Computed values

## Ir1 Se1 Sn1 (P2$_{1}$/c), substitutional P impurity at the Sn site, 1/12 substitution
r²SCAN results
energy of substitution: 0.7 eV

## o-SiP$_{2}$ (Pnma), isolated sheet, 3 ML
LDA results
conduction-band effective mass: 0.24 mₑ

## Hf6P3Se4S2 (C2/m)
rev-vdW-DF2 results
theoretical bandgap: 0.0 eV

## Ni1 Pt6 W1 (P4/mmm), neutral W vacancy, 32 atoms/cell
r²SCAN results
electronic density of states near the Fermi level (within about 0.4 eV): 0.867 states/eV per atom
spin polarization ratio near the Fermi energy: -22.33 %
cell spin magnetic moment: 7.03 μB
largest local magnetic moment (spin contribution): 1.182 μB

## LaSb (P4/mmm), (110) surface, 14.6 Å film
r2SCAN+rVV10 results
remark: doubtful: it includes the strain energy of another functional's geometry
surface energy σ: 0.9 J/m2

## ordered CdS$_{0.5}$Se$_{0.5}$ (Pmmn), (0 0 1)-oriented surface, 7.8 Å thick
HSE06 results
E$_{vac}$ − E$_{CBM}$: 4.7 eV

## InRhBr6 (C2), sheet, 2 layers
HSE06+D3 results
E$_{vac}$ − E$_{CBM}$: 4.3 eV

## O4 V1 Yb1 (I4$_{1}$/amd)
LDA results
electronic density of states near the Fermi level (within about 0.4 eV): 1.465 states/eV per atom
spin polarization ratio near the Fermi energy: -85.03 %
largest local magnetic moment (spin contribution): 0.839 μB